Simulation summary

Task: estimate the r2SCAN result for Ni substitution for Si at the Σ11 (113)[1$\bar{1}$0] symmetric tilt GB in fluorite NiSi$_{2}$ (ground-state site, a single antisite atom per 0.72 nm²).
Answer: minimum Ni-Si separation at the Ni antisite 2.25 Å, shortest Ni-Ni bond length at the antisite atom 2.56 Å, Bader charge on the Ni antisite atom -0.04 e and Voronoi polyhedron volume, Ni antisite 14.4 Å^3